| formula | symmetry | system | method | remark | CBM effective mass [m0] |
|---|---|---|---|---|---|
| MgCdZn4O6 | Cm | -2.4% uniaxial strain along [010], other dimensions held | DFT (PBE) | - | 0.16 |
| Pb2ZrTiO6 | No. 99 | +2.4% biaxial strain in the (001) plane | DFT (PBEsol) | doubtful | 0.86 |
| Mg3ZnTe4 | No. 215 | -1% biaxial strain in the (111) plane | TPSS | doubtful | 0.18 |
| Cu2PbO2 | No. 15 | -2.25% biaxial strain in the (010) plane | DFT (PBE) | - | 0.43 |
| LaYO3 | No. 156 | -2.25% uniaxial strain along [1-100], other dimensions held | DFT (PBE) | doubtful: the k-points may have missed a band edge, or a crossing of bands | 1.08 |
| PbZrO3 | No. 38 | -2% uniaxial strain along [010] | DFT (PBEsol) | - | 0.34 |
| HfZrSnSe6 | No. 156 | - | revPBE | - | 0.43 |
| GaNbO4 | P-4m2 | - | DFT (PBEsol) | doubtful | 0.70 |
| Ba4CaZr5O15 | No. 65 | - | DFT (PBE) | - | 0.52 |
| ScPb2TaO6 | No. 25 | +2% biaxial strain in the (001) plane | DFT-LDA | - | 0.31 |
| GaAl2AsSb2 | Pm | +0.75% shear strain between [010] and [100] | DFT (PBE) | - | 0.05 |
| spinel MgCr2O4 | - | - | DFT (PBEsol) | not the ground state | 1.00 |
| LaBiAl2O6 | No. 155 | - | DFT-LDA | - | 0.32 |
| GeBi3SbTe7 | No. 156 | - | r2SCAN+rVV10 | - | 0.15 |
| CaAl2ZrO6 | P4/mmm | - | DFT (PBE) | - | 0.61 |
| karrooite (MgTi2O5) | No. 63 | +1% biaxial strain in the (100) plane | DFT (r2SCAN) | doubtful | 1.95 |